Computed values

HfGe₂ [Fddd, orthorhombic] (on the lattice of TiGe2) was studied in HSE06, where its density of states N(E) averaged over approximately E_F ± 0.2 eV equals 0.249 states/eV per atom.
Within HSE06, AgY₂AsTe₂ [I-4m2, tetragonal] is found to have an atomic volume of 36.0 Å³/atom.
Within PET-OMAD-S+D3(BJ) (machine-learned potential), InGa₃Te₃S [P3m1, trigonal] is found to have a B_0 of 35 GPa.
In₂GaAl₂P₅ [I-4m2, tetragonal] was studied in GFN1-xTB (tight binding), where its frequency of the lowest Γ-point optical mode (negative values denote imaginary frequencies) equals 50.62 1/cm.